First-principles data

When Pt3Pd3Ag3In2Si (Cmm2) is calculated with PET-OMat-S (machine-learned potential), the enthalpy of formation is -0.30 eV/atom.